crystal; space group; functional; result
IrMo4Ni2Rh; P4/mmm, No. 123; HSE06; lowest ω_opt(Γ) (< 0 if imaginary) 51.69 cm^-1
Al3NiS6; R-3; PBEsol; "DOS near E_F (about ±0.2 eV) 0.386 states/eV per atom; spin polarization near the Fermi level 50.58 %; largest atomic spin magnetic moment 0.552 Bohr magnetons"
AgAl3Ni8; P-6m2, No. 187; PET-OMat-S (machine-learned potential); lowest ω_opt(Γ) (< 0 if imaginary) -108.1 cm^-1
SeSnTe5Zn5; Cm, No. 8; PBEsol; hole effective mass (harmonic mean over directions) 0.472 m_0